Task: estimate the r2SCAN+rVV10 result for a gain peak (mostly the symmetric P-H stretch of PH2 bonded to Si) in the infrared difference spectrum (after less before, reacting groups only, field normal to the surface, 20 cm-1 line width) of the step PH3(g) → PH2* + H* (at two neighbouring top atoms (bare Si and bare Si)) on otherwise hydrogen-terminated Si(111) surface (supercell cross-section 1.2 nm²) (remark: the product may have lower forms).
Answer: harmonic normal-mode frequency 2363 1/cm

Q: What does rev-vdW-DF2 give for Ir(EtCp)(cod) adsorbed on Ir(111) precovered with 1.2 (EtCp) per nm² (1.61 nm² cell, cod: 1,5-cyclooctadiene)?
A: The max. C-C bond length (adsorbate) is 1.54 angstrom and the longest Ir–C bond in the adsorbed species is 2.30 angstrom.

Task: estimate the r2SCAN ΔSCF on r2SCAN+rVV10 geometries result for an F atom (bonded to H, and to Mo of the surface; donating an H bond to O) of intact adsorbed HF on Mo(110)-(2×1) with 0.5 ML of O in threefold hollow sites (surface coverage 0.89 nm⁻²) (remark: its lab check passed, but had no case like this; at best metastable, as a reacted form is lower).
Answer: binding energy E_b of the fluorine 1s level with respect to the Fermi energy after calibration to one experimental line 686.08 eV

Task: estimate the r2SCAN+rVV10 result for Zr(NEtMe)4 adsorbed on dried amorphous SiO2, with strained, exposed Si and 1.4 free OH per nm² (undissociated, 0.69 molecules/nm²) (remark: this method missed its lab check; one small patch, and a learned potential made the glass; the surface is metastable, as it has a lower form; at best metastable, as a reacted form is lower in r2SCAN+rVV10).
Answer: adsorption energy E_ads (negative = exothermic) -2.84 eV

Q: What does r2SCAN+rVV10 give for the reaction OH(surface) + 1/2 Cl2(g) → Cl(surface) + 1/2 O2(g) + 1/2 H2(g) on hydroxylated bixbyite In2O3(111) [3.4 bridging OH nm⁻², 3.4 OH nm⁻² → Cl] (1.78 nm^2 surface supercell) (remark: not checked against measurements)?
A: The average ΔE of reaction over the coverage range from zero to the present coverage is 0.81 eV.

Task: estimate the r2SCAN ΔSCF on r2SCAN+rVV10 geometries result for a surface Ru atom (bonded to 9 Ru, and to C of the adsorbate; 0.1 Å above the adsorbate-free surface's top heavy atom; one of 2 alike) beside the adsorbed product of the step ZnEt* → Zn* + Et* (earlier: ZnEt2 dissociates at its bond to Et) on adsorbate-free Ru (0001) facet (surface coverage 0.99 nm⁻²) (remark: its lab check passed, but had no case like this; the product may have lower forms).
Answer: binding energy E_b of the ruthenium 3d5/2 level with respect to the Fermi energy after calibration to one experimental line 279.78 eV, ΔE_B(Ru 3d5/2) relative to the substrate line -0.22 eV, Ru 3d5/2 core-level shift excluding final-state screening, relative to the same line of the substrate -0.15 eV and final-state contribution to the Ru 3d5/2 core-level shift relative to the substrate peak -0.07 eV

Task: estimate the rev-vdW-DF2 result for Nb on W's site in free-standing monolayer WSi2N4 (remark: a carrier spreads over the cell; such values missed their lab check).
Answer: (−/0) CTL above the VBM 0.44 eV, (−/0) CTL below the CBM 1.64 eV and ε(0/-1) − E_vac -4.91 eV

Q: What does r2SCAN meta-GGA give for a Zn atom (bonded to 3 O; to 4 O without the defect; 2.12 Å from the defect) at an O vacancy (charge 0; the missing O was bonded to 1 In and 2 Zn; nearest metals Zn at 1.6 Å, In at 1.8 Å, Zn at 2.1 Å, Zn at 3.8 Å and In at 4.0 Å) in amorphous InGaZnO4 of low density (5.24 g/cm³) (remark: not checked against measurements; a learned potential made the glass; with the core hole its sign may differ)?
A: The initial-state Zn 1s core-level shift (CLS) from the mean Zn binding energy in the defect-free film is 0.63 eV and the initial-state Zn 1s core-level shift (CLS) from the same atom's binding energy in the pristine structure is 0.74 eV.

Q: What does B2GP-PLYP-D3(BJ)//ωB97X-D3(BJ) give for the gas-phase dissociative electron attachment e⁻ + CH2tBu → Me2C=CH2 + CH3⁻ (parent molecule: neopentyl radical) (remark: not checked against measurements)?
A: The thermodynamic threshold (T = 0 K) is 0.83 eV.

Q: What does LDA on PBEsol geometries give for randomly placed B atoms on C sites in WC (P-6m2) (2.9 defects per 100 lattice sites, i.e. 6% of the C sublattice)?
A: The N(E_F) is 0.21 states/(eV atom).

Q: What does ωB97M-V//r2SCAN+rVV10 give for the reaction MoO2(acac)* + H2 → MoHO(OH)(acac)* on β-Si3N4(0001) with 6.0 OH and 6.0 NH per nm², carrying the product of O-H* + MoO2(acac)2 → O-MoO2(acac)* + Hacac (simulation cell cross-section 1.50 nm²) (remark: not checked against measurements; the slab has a lower form)?
A: The activation barrier relative to the adsorbed state is 1.63 eV, the transition-state level, with the zero of energy at the separated reactants is 1.59 eV and the reaction energy to the adsorbed products, relative to the separated reactants is 0.24 eV.

Q: What does r2SCAN+rVV10 give for TaF5 on an isolated monolayer of MoS2 (undissociated, 0.72 molecules/nm²)?
A: The shortest bond from adsorbate Ta to surface S is 2.96 angstrom and the maximum change in Ta–F bond length upon adsorption is 0.032 angstrom.